Calculated properties

| Crystal | Space group | Functional | Remark | Result |
|---|---|---|---|---|
| RbCaH3 | Pm-3m | PET-OMat-S+D3(BJ) (machine-learned potential) | - | VRH shear modulus G 20.54 GPa; isotropic Young's modulus in the Voigt–Reuss–Hill (VRH) scheme 48.59 GPa; elastic stiffness constant C$_{11}$ 56.64 GPa; elastic stiffness constant C$_{12}$ 9.97 GPa; elastic stiffness constant C$_{44}$ 18.86 GPa; VRH Poisson's ratio 0.183 |
| intermetallic La$_{3}$RhAl$_{3}$Sn$_{2}$ | P$\bar{6}$2m | SevenNet-0 (machine-learned potential) | - | VRH shear modulus G 12.64 GPa; isotropic Young's modulus in the Voigt–Reuss–Hill (VRH) scheme 35.51 GPa; elastic stiffness constant C$_{11}$ 64.84 GPa; elastic stiffness constant C$_{12}$ 55.92 GPa; elastic stiffness constant C$_{13}$ 55.32 GPa; elastic stiffness constant C$_{33}$ 115.8 GPa |
| BiSbSTe2 | Cm | PET-OMAD-S+D3(BJ) (machine-learned potential) | - | VRH shear modulus G 21.92 GPa; isotropic Young's modulus in the Voigt–Reuss–Hill (VRH) scheme 56.95 GPa; VRH Poisson's ratio 0.299 |
| Cd2MnNbO6 | C2 | PBEsol | not the ground state | VRH shear modulus G 68.19 GPa; isotropic Young's modulus in the Voigt–Reuss–Hill (VRH) scheme 178.3 GPa; maximum zone-centre vibrational frequency of the computational cell 758.2 cm^-1; maximum atom-resolved spin moment 3.237 μB; VRH Poisson's ratio 0.307; aggregate compressional wave velocity V$_{P}$ 6.023 km s⁻¹ |
| SiSbTe3 | R-3 | SevenNet-l3i5+D3(BJ) (machine-learned potential) | - | VRH shear modulus G 15.24 GPa; isotropic Young's modulus in the Voigt–Reuss–Hill (VRH) scheme 38.98 GPa; elastic stiffness constant C$_{11}$ 55.65 GPa; elastic stiffness constant C$_{12}$ 20.22 GPa; elastic stiffness constant C$_{13}$ 18.69 GPa; elastic stiffness constant C$_{33}$ 41.10 GPa |
| intermetallic LaNiAu$_{2}$ | Cmcm | PET-OMat-S (machine-learned potential) | - | VRH shear modulus G 30.89 GPa; isotropic Young's modulus in the Voigt–Reuss–Hill (VRH) scheme 83.99 GPa; VRH Poisson's ratio 0.360; aggregate compressional wave velocity V$_{P}$ 3.388 km s⁻¹; v$_{t}$ (polycrystal) 1.587 km s⁻¹; Debye temperature from elastic constants 195.9 K |
| Mg2Pb3GeSn2Se8 | C2/m | PET-OMat-S (machine-learned potential) | - | VRH shear modulus G 26.00 GPa; isotropic Young's modulus in the Voigt–Reuss–Hill (VRH) scheme 66.55 GPa; maximum zone-centre vibrational frequency of the computational cell 178.0 cm^-1; excess enthalpy over a mechanical mixture of Cmmm MgPb$_{2}$SnSe$_{4}$ and Cmmm MgGe$_{2}$SnSe$_{4}$ 1.502 meV per atom; VRH Poisson's ratio 0.280; aggregate compressional wave velocity V$_{P}$ 3.671 km s⁻¹ |
| B$_{2}$Fe$_{2}$N$_{3}$Y$_{3}$ | I4/mmm | PET-OMat-S (machine-learned potential) | - | VRH shear modulus G 108.5 GPa; isotropic Young's modulus in the Voigt–Reuss–Hill (VRH) scheme 268.4 GPa; elastic stiffness constant C$_{11}$ 290.3 GPa; elastic stiffness constant C$_{12}$ 132.2 GPa; elastic stiffness constant C$_{13}$ 85.31 GPa; elastic stiffness constant C$_{33}$ 340.9 GPa |
| intermetallic Ni$_{3}$AgAl$_{4}$ | R3m | SevenNet-0 (machine-learned potential) | - | VRH shear modulus G 28.07 GPa; isotropic Young's modulus in the Voigt–Reuss–Hill (VRH) scheme 77.37 GPa; elastic stiffness constant C$_{11}$ 163.3 GPa; elastic stiffness constant C$_{12}$ 98.34 GPa; elastic stiffness constant C$_{13}$ 80.27 GPa; elastic stiffness constant C$_{33}$ 126.3 GPa |
| CsK$_{2}$Cr$_{3}$Te$_{6}$ (cesium potassium chromium telluride) | C2/m | PBEsol | - | VRH shear modulus G 20.94 GPa; isotropic Young's modulus in the Voigt–Reuss–Hill (VRH) scheme 52.80 GPa; maximum atom-resolved spin moment 3.070 μB; excess enthalpy over a mechanical mixture of R$\bar{3}$m CsCrTe$_{2}$ and R$\bar{3}$m KCrTe$_{2}$ 7.837 meV per atom; VRH Poisson's ratio 0.261; aggregate compressional wave velocity V$_{P}$ 3.483 km s⁻¹ |
| BaSr$_{3}$Zn$_{3}$F$_{14}$ (barium strontium zinc fluoride) | P31m | SevenNet-0+D3(BJ) (machine-learned potential) | - | VRH shear modulus G 26.99 GPa; isotropic Young's modulus in the Voigt–Reuss–Hill (VRH) scheme 71.53 GPa; maximum zone-centre vibrational frequency of the computational cell 464.7 cm^-1; excess enthalpy over a mechanical mixture of P$\bar{6}$2m Sr$_{4}$Zn$_{3}$F$_{14}$ and P$\bar{6}$2m Ba$_{4}$Zn$_{3}$F$_{14}$ 13.13 meV per atom; VRH Poisson's ratio 0.325; aggregate compressional wave velocity V$_{P}$ 4.678 km s⁻¹ |
| HLuTe | P$\bar{6}$m2 | PET-OMAD-S (machine-learned potential) | - | VRH shear modulus G 42.69 GPa; isotropic Young's modulus in the Voigt–Reuss–Hill (VRH) scheme 105.9 GPa; elastic stiffness constant C$_{11}$ 116.1 GPa; elastic stiffness constant C$_{12}$ 56.94 GPa; elastic stiffness constant C$_{13}$ 36.74 GPa; elastic stiffness constant C$_{33}$ 119.7 GPa |
| BiNOTh$_{2}$ | I$\bar{4}$m2 | MACE-MPA-0 (machine-learned potential) | - | VRH shear modulus G 45.11 GPa; isotropic Young's modulus in the Voigt–Reuss–Hill (VRH) scheme 116.2 GPa; elastic stiffness constant C$_{11}$ 172.2 GPa; elastic stiffness constant C$_{12}$ 68.29 GPa; elastic stiffness constant C$_{13}$ 48.22 GPa; elastic stiffness constant C$_{33}$ 153.7 GPa |
| intermetallic Ti$_{3}$MoZn$_{2}$ | Cmmm | SevenNet-0 (machine-learned potential) | - | VRH shear modulus G 18.52 GPa; isotropic Young's modulus in the Voigt–Reuss–Hill (VRH) scheme 53.23 GPa; VRH Poisson's ratio 0.437; aggregate compressional wave velocity V$_{P}$ 5.041 km s⁻¹; v$_{t}$ (polycrystal) 1.687 km s⁻¹; Debye temperature from elastic constants 228.0 K |
| intermetallic Mg$_{6}$Pd$_{5}$Sn | Immm | PET-OMAD-S (machine-learned potential) | doubtful: it relaxed to a cell whose proportions differ from the given one's by over 8% | VRH shear modulus G 28.10 GPa; isotropic Young's modulus in the Voigt–Reuss–Hill (VRH) scheme 76.27 GPa; VRH Poisson's ratio 0.357; aggregate compressional wave velocity V$_{P}$ 4.354 km s⁻¹; v$_{t}$ (polycrystal) 2.052 km s⁻¹; Debye temperature from elastic constants 270.0 K |
| Rh2PtIn | I4/mmm | PET-OMAD-S (machine-learned potential) | - | VRH shear modulus G 83.22 GPa; isotropic Young's modulus in the Voigt–Reuss–Hill (VRH) scheme 222.9 GPa; elastic stiffness constant C$_{11}$ 310.0 GPa; elastic stiffness constant C$_{12}$ 171.0 GPa; elastic stiffness constant C$_{13}$ 203.5 GPa; elastic stiffness constant C$_{33}$ 313.2 GPa |